DFT-r2SCAN predicts that a pair of carbon and oxygen interstitials in Cu [Fm-3m] (supercell of 108 sites, d(C–O) = 4.34 Å, no host neighbors in common, CN(C–Cu) = 6, CN(O–Cu) = 6) has an excess relaxation volume of the pair over the two separated defects combined of -0.2 Å3, a largest displacement among the host lattice atoms of 0.19 Å, a net Bader charge of carbon of -0.93 e, a d_min(C-Cu) of 1.90 Å, a net Bader charge of oxygen of -1.14 e and a d_min(O-Cu) of 1.96 Å.
DFT-r2SCAN gives the F-F pair (F off-centre on a vacant Al site) in Al [Fm-3m] (108-site supercell, 2.28 Å apart, on lattice sites 4.88 Å apart, sharing 2 host neighbours, each F beside 3 Al) an excess relaxation volume of the pair over the two separated defects combined of 0.0 Å3, a largest displacement among the host lattice atoms of 0.20 Å, a net Bader charge of fluorine of -1.02 e, a d_min(F-Al) of 1.94 Å and an offset Δr(F) from the lattice site of 1.53 Å.